Calculated properties

[rev-vdW-DF2] amorphous SiO2 with 4.1 OH per nm², band of the Si-O stretch of OH bonded to Si (mixed with the bend of OH bonded to Si; motion of the slab's own bonds; the higher in wavenumber of 2 such; one mode per cell) at the reacting site before the step O-H* + SiMe2(NMe2)2 → O-SiMe(NMe2)2* + CH4, 1.5 nm² cell (remark: not checked against measurements; one small patch, and a learned potential made the glass): infrared intensity per cell for polarization perpendicular to the surface = 0.0 km/mol